Formula; Case; Functional; Remark; Result
a shorted capacitor of tetragonal (P4mm) BaTiO3 (001) between Pt(001) electrodes; 17 cation planes thick, ending in BaO, fcc Pt strained to fit the film, abrupt single-domain model, with Ca in place of all the outermost cations at its top interface, polarized away from the top interface, reached by spontaneous reversal from the opposite polarity, planes counted from the interface that the polarization points away from; r²SCAN+rVV10; not checked against measurements; "mean cation Bader charge in cation plane 7 1.56 e; mean cation Bader charge in cation plane 8 2.28 e; mean cation Bader charge in cation plane 9 1.56 e; mean cation Bader charge in cation plane 10 2.28 e; mean cation Bader charge in cation plane 11 1.56 e; mean cation Bader charge in cation plane 12 2.28 e"
wurtzite Al0.67Sc0.33N(0001) capacitor with short-circuited Mo(110) electrodes; 8 cation planes thick, ordered alloy with zigzag chains of the rarer cation, bcc Mo strained to fit the film, single domain, with 1/3 O added for each outermost cation at its top interface, polarized away from the top interface, planes counted from the interface that the polarization points away from; r²SCAN+rVV10; "not checked against measurements; an interface reacted"; "mean cation Bader charge in cation plane 7 2.22 e; mean cation Bader charge in cation plane 8 2.04 e"
short-circuited Mo(110)/Hf0.5Zr0.5O2(001)/Mo(110) capacitor with a polar Pca2_1 film; 8 cation planes thick, ordered alloy, bcc Mo strained to fit the film, abrupt single-domain model, polarization counted from cubic fluorite, with Hf in place of all the outermost cations at its top interface, polarized away from the top interface, planes counted from the interface that the polarization points away from; r²SCAN+rVV10; not checked against measurements; "mean cation Bader charge in cation plane 7 2.66 e; mean cation Bader charge in cation plane 8 2.27 e"
wurtzite ZnO(0001) film sandwiched between Hf-terminated HfN(111) electrodes under short-circuit conditions; 8 cation planes thick, rock-salt HfN strained to fit the film, single domain, planes counted from the interface that the polarization points away from; r²SCAN+rVV10; "not checked against measurements; an interface reacted"; "mean cation Bader charge in cation plane 7 0.93 e; mean cation Bader charge in cation plane 8 0.26 e"